Relaxed structures from a DFT study of CH3CHOH adsorbed on Mo(110) precovered with 5.3 I per nm²

They can include metastable forms and reference structures, such as a clean host or a free molecule. Learned potentials proposed many of the starting structures, and made any amorphous part.

A slab (C2H5I6Mo64O), relaxed in rev-vdW-DF2 with the first 32 atoms held:
78
Lattice="10.9074 0 0 -3.6358 10.2836 0 0 0 25" pbc="T T F"
Mo 0 0 6
Mo 2.727 0 6
Mo 5.454 0 6
Mo 8.181 0 6
Mo -0.909 2.571 6
Mo 1.818 2.571 6
Mo 4.545 2.571 6
Mo 7.272 2.571 6
Mo -1.818 5.142 6
Mo 0.909 5.142 6
Mo 3.636 5.142 6
Mo 6.363 5.142 6
Mo -2.727 7.713 6
Mo 0 7.713 6
Mo 2.727 7.713 6
Mo 5.454 7.713 6
Mo 0.909 1.285 8.226
Mo 3.636 1.285 8.226
Mo 6.363 1.285 8.226
Mo 9.089 1.285 8.226
Mo 0 3.856 8.226
Mo 2.727 3.856 8.226
Mo 5.454 3.856 8.226
Mo 8.181 3.856 8.226
Mo -0.909 6.427 8.226
Mo 1.818 6.427 8.226
Mo 4.545 6.427 8.226
Mo 7.272 6.427 8.226
Mo -1.818 8.998 8.226
Mo 0.909 8.998 8.226
Mo 3.636 8.998 8.226
Mo 6.363 8.998 8.226
Mo 1.804 2.57 10.437
Mo 4.536 2.587 10.437
Mo 2.743 7.701 10.415
Mo 2.726 0 10.451
Mo 5.451 0.002 10.468
Mo -0.892 2.56 10.457
Mo 7.267 2.576 10.48
Mo -1.815 5.145 10.464
Mo 0.909 5.142 10.455
Mo 3.658 5.133 10.482
Mo 6.363 5.141 10.504
Mo -0.015 7.726 10.468
Mo 5.454 7.702 10.455
Mo 8.165 7.718 10.461
Mo 4.541 10.279 10.454
Mo 7.269 10.278 10.475
Mo 0.944 1.284 12.559
Mo 3.603 1.278 12.624
Mo 6.287 1.362 12.58
Mo 8.258 3.824 12.556
Mo 2.792 3.858 12.585
Mo 1.781 6.429 12.602
Mo -0.964 6.472 12.592
Mo 4.458 6.461 12.644
Mo 0.969 8.951 12.563
Mo 3.66 8.98 12.63
Mo 6.325 9.011 12.574
Mo 9.078 1.276 12.738
Mo 0.033 3.881 12.715
Mo 7.277 6.414 12.702
Mo -1.817 8.986 12.74
Mo 5.395 3.827 12.857
H 2.833 4.396 14.454
C 3.983 4.359 14.602
O 4.199 5.84 14.817
I 7.374 0.288 14.948
I -0.135 9.952 14.949
I -0.109 2.057 14.989
I 7.307 4.406 15.046
I 0.332 5.903 15.001
I 7.341 8.252 15.024
H 5.066 5.932 15.274
H 3.631 2.627 15.816
C 4.019 3.646 15.95
H 5.029 3.567 16.375
H 3.373 4.171 16.676

A slab (C2H5I6Mo64O), relaxed in rev-vdW-DF2 with the first 32 atoms held:
78
Lattice="10.9074 0 0 -3.6358 10.2836 0 0 0 25" pbc="T T F"
Mo 0 0 6
Mo 2.727 0 6
Mo 5.454 0 6
Mo 8.181 0 6
Mo -0.909 2.571 6
Mo 1.818 2.571 6
Mo 4.545 2.571 6
Mo 7.272 2.571 6
Mo -1.818 5.142 6
Mo 0.909 5.142 6
Mo 3.636 5.142 6
Mo 6.363 5.142 6
Mo -2.727 7.713 6
Mo 0 7.713 6
Mo 2.727 7.713 6
Mo 5.454 7.713 6
Mo 0.909 1.285 8.226
Mo 3.636 1.285 8.226
Mo 6.363 1.285 8.226
Mo 9.089 1.285 8.226
Mo 0 3.856 8.226
Mo 2.727 3.856 8.226
Mo 5.454 3.856 8.226
Mo 8.181 3.856 8.226
Mo -0.909 6.427 8.226
Mo 1.818 6.427 8.226
Mo 4.545 6.427 8.226
Mo 7.272 6.427 8.226
Mo -1.818 8.998 8.226
Mo 0.909 8.998 8.226
Mo 3.636 8.998 8.226
Mo 6.363 8.998 8.226
Mo 4.538 2.588 10.435
Mo 7.278 2.569 10.447
Mo -1.808 5.153 10.448
Mo 8.169 7.718 10.449
Mo 7.272 10.27 10.436
Mo 2.722 0.001 10.46
Mo 1.809 2.569 10.47
Mo 9.991 2.574 10.473
Mo 0.921 5.137 10.46
Mo 3.628 5.15 10.49
Mo 6.374 5.14 10.465
Mo 0.022 7.712 10.467
Mo 2.736 7.711 10.471
Mo 5.442 7.723 10.457
Mo 1.819 10.267 10.455
Mo 4.554 10.274 10.474
Mo 3.661 1.265 12.578
Mo 6.35 1.328 12.594
Mo 9.154 1.266 12.587
Mo 5.485 3.827 12.574
Mo -0.028 3.891 12.596
Mo -0.897 6.4 12.618
Mo 7.233 6.445 12.566
Mo -1.839 9.046 12.572
Mo 0.945 8.977 12.632
Mo 0.885 1.302 12.653
Mo 2.715 3.845 12.714
Mo 8.185 3.86 12.724
Mo 1.788 6.441 12.691
Mo 4.533 6.396 12.664
Mo 3.65 9.011 12.658
Mo 6.365 8.983 12.711
C 4.908 8.354 14.534
H 7.054 9.16 14.645
H 4.724 7.305 14.839
I 7.792 2.022 14.927
O 3.718 9.116 14.869
I -0.466 10.029 14.913
I 0.884 2.901 15.016
I 4.469 4.521 15.017
I 8.488 5.803 14.961
H 3.025 8.489 15.245
C 6.135 8.879 15.268
I 1.431 6.797 15.448
H 5.882 9.802 15.805
H 6.535 8.123 15.961

A slab (C2H5I6Mo64O), relaxed in rev-vdW-DF2 with the first 32 atoms held:
78
Lattice="10.9074 0 0 -3.6358 10.2836 0 0 0 25" pbc="T T F"
Mo 0 0 6
Mo 2.727 0 6
Mo 5.454 0 6
Mo 8.181 0 6
Mo -0.909 2.571 6
Mo 1.818 2.571 6
Mo 4.545 2.571 6
Mo 7.272 2.571 6
Mo -1.818 5.142 6
Mo 0.909 5.142 6
Mo 3.636 5.142 6
Mo 6.363 5.142 6
Mo -2.727 7.713 6
Mo 0 7.713 6
Mo 2.727 7.713 6
Mo 5.454 7.713 6
Mo 0.909 1.285 8.226
Mo 3.636 1.285 8.226
Mo 6.363 1.285 8.226
Mo 9.089 1.285 8.226
Mo 0 3.856 8.226
Mo 2.727 3.856 8.226
Mo 5.454 3.856 8.226
Mo 8.181 3.856 8.226
Mo -0.909 6.427 8.226
Mo 1.818 6.427 8.226
Mo 4.545 6.427 8.226
Mo 7.272 6.427 8.226
Mo -1.818 8.998 8.226
Mo 0.909 8.998 8.226
Mo 3.636 8.998 8.226
Mo 6.363 8.998 8.226
Mo 0.025 0.007 10.413
Mo 4.549 2.589 10.44
Mo -1.819 5.154 10.443
Mo 5.442 7.731 10.443
Mo 8.156 7.711 10.432
Mo 2.735 -0.001 10.46
Mo 1.817 2.571 10.489
Mo 7.277 2.566 10.458
Mo 9.995 2.562 10.483
Mo 0.914 5.133 10.45
Mo 3.629 5.146 10.462
Mo 6.37 5.136 10.457
Mo 0.013 7.723 10.475
Mo 2.712 7.721 10.469
Mo 1.818 10.27 10.452
Mo 4.558 10.269 10.492
Mo -1.906 9.028 12.545
Mo 9.202 1.233 12.598
Mo 3.711 1.262 12.563
Mo 6.339 1.314 12.617
Mo 5.465 3.831 12.591
Mo -0.041 3.915 12.574
Mo -0.914 6.389 12.604
Mo 1.798 6.429 12.631
Mo 4.51 6.393 12.578
Mo 7.206 6.452 12.566
Mo 0.921 1.313 12.74
Mo 2.717 3.864 12.72
Mo 8.165 3.866 12.72
Mo 3.622 9.018 12.673
Mo 6.375 8.973 12.729
Mo 0.929 8.959 12.755
C 5.667 8.752 14.849
O 4.202 8.998 14.789
I 7.784 2.03 14.908
I -0.86 10.232 14.858
I 0.898 3.146 15.029
I 4.443 4.819 14.983
I 8.48 5.831 14.961
H 5.769 7.668 15.034
I 1.376 7.327 15.25
H 3.68 8.373 15.354
H 10.01 0.285 15.868
C 6.29 9.484 16.021
H 7.305 9.086 16.176
H 5.718 9.306 16.952

A slab (C2H5I6Mo64O), relaxed in rev-vdW-DF2 with the first 32 atoms held:
78
Lattice="10.9074 0 0 -3.6358 10.2836 0 0 0 25" pbc="T T F"
Mo 0 0 6
Mo 2.727 0 6
Mo 5.454 0 6
Mo 8.181 0 6
Mo -0.909 2.571 6
Mo 1.818 2.571 6
Mo 4.545 2.571 6
Mo 7.272 2.571 6
Mo -1.818 5.142 6
Mo 0.909 5.142 6
Mo 3.636 5.142 6
Mo 6.363 5.142 6
Mo -2.727 7.713 6
Mo 0 7.713 6
Mo 2.727 7.713 6
Mo 5.454 7.713 6
Mo 0.909 1.285 8.226
Mo 3.636 1.285 8.226
Mo 6.363 1.285 8.226
Mo 9.089 1.285 8.226
Mo 0 3.856 8.226
Mo 2.727 3.856 8.226
Mo 5.454 3.856 8.226
Mo 8.181 3.856 8.226
Mo -0.909 6.427 8.226
Mo 1.818 6.427 8.226
Mo 4.545 6.427 8.226
Mo 7.272 6.427 8.226
Mo -1.818 8.998 8.226
Mo 0.909 8.998 8.226
Mo 3.636 8.998 8.226
Mo 6.363 8.998 8.226
Mo -0.914 2.589 10.444
Mo 1.806 2.564 10.431
Mo 3.637 5.142 10.45
Mo 0.925 5.151 10.417
Mo -2.724 7.704 10.443
Mo 5.45 7.732 10.44
Mo 1.817 10.262 10.425
Mo 2.725 0.003 10.452
Mo 8.168 0.013 10.493
Mo 4.567 2.566 10.466
Mo 7.263 2.576 10.504
Mo -1.814 5.133 10.471
Mo 6.363 5.119 10.47
Mo -0.007 7.7 10.477
Mo 2.716 7.714 10.479
Mo -3.627 10.281 10.467
Mo 2.705 3.879 12.528
Mo 3.672 1.244 12.614
Mo 0.857 1.324 12.572
Mo 0.009 3.856 12.624
Mo -0.828 6.39 12.577
Mo 4.592 6.429 12.564
Mo 7.276 6.478 12.6
Mo 0.89 9.038 12.582
Mo 6.403 8.963 12.58
Mo 6.303 1.298 12.704
Mo 9.097 1.272 12.658
Mo 8.179 3.809 12.672
Mo 5.447 3.911 12.707
Mo 1.84 6.454 12.709
Mo -1.824 9.009 12.731
Mo 3.61 9.04 12.736
O 6.695 3.538 14.511
C 6.527 2.068 14.818
I 2.148 0.611 14.943
I 3.719 5.029 14.907
I -2.197 7.098 14.943
I 5.356 9.693 15.007
I -0.976 3.368 15.14
I 1.741 8.197 15.058
H 7.52 1.754 15.17
H 6.683 4.132 15.3
H 4.538 2.244 15.709
C 5.551 1.907 15.959
H 5.497 0.839 16.221
H 5.892 2.449 16.865

A slab (I6Mo64), relaxed in rev-vdW-DF2 with the first 32 atoms held:
70
Lattice="10.9074 0 0 -3.6358 10.2836 0 0 0 25" pbc="T T F"
Mo 0 0 6
Mo 2.727 0 6
Mo 5.454 0 6
Mo 8.181 0 6
Mo -0.909 2.571 6
Mo 1.818 2.571 6
Mo 4.545 2.571 6
Mo 7.272 2.571 6
Mo -1.818 5.142 6
Mo 0.909 5.142 6
Mo 3.636 5.142 6
Mo 6.363 5.142 6
Mo -2.727 7.713 6
Mo 0 7.713 6
Mo 2.727 7.713 6
Mo 5.454 7.713 6
Mo 0.909 1.285 8.226
Mo 3.636 1.285 8.226
Mo 6.363 1.285 8.226
Mo 9.089 1.285 8.226
Mo 0 3.856 8.226
Mo 2.727 3.856 8.226
Mo 5.454 3.856 8.226
Mo 8.181 3.856 8.226
Mo -0.909 6.427 8.226
Mo 1.818 6.427 8.226
Mo 4.545 6.427 8.226
Mo 7.272 6.427 8.226
Mo -1.818 8.998 8.226
Mo 0.909 8.998 8.226
Mo 3.636 8.998 8.226
Mo 6.363 8.998 8.226
Mo 2.734 0.001 10.449
Mo 4.535 2.578 10.414
Mo 2.736 7.705 10.414
Mo 4.537 10.283 10.449
Mo 0 0 10.479
Mo 5.454 0 10.473
Mo -0.898 2.565 10.464
Mo 1.817 2.588 10.468
Mo 7.282 2.566 10.479
Mo -1.818 5.142 10.482
Mo 3.636 5.142 10.465
Mo 6.372 5.129 10.462
Mo 0.9 5.155 10.462
Mo -0.01 7.718 10.479
Mo 5.454 7.695 10.468
Mo 8.17 7.719 10.464
Mo 0.962 1.272 12.566
Mo 3.61 1.308 12.643
Mo 6.303 1.341 12.562
Mo 2.791 3.833 12.581
Mo 8.236 3.828 12.606
Mo 5.431 3.884 12.645
Mo 1.841 6.399 12.645
Mo -0.965 6.456 12.605
Mo 4.48 6.45 12.581
Mo 0.969 8.942 12.562
Mo 3.661 8.975 12.644
Mo 6.31 9.011 12.566
Mo 9.079 1.286 12.746
Mo 0.007 3.884 12.733
Mo 7.265 6.399 12.733
Mo -1.808 8.996 12.746
I 7.382 0.29 14.949
I -0.111 9.993 14.949
I -0.124 2.05 14.982
I 6.891 4.428 14.989
I 0.38 5.854 14.988
I 7.395 8.232 14.981
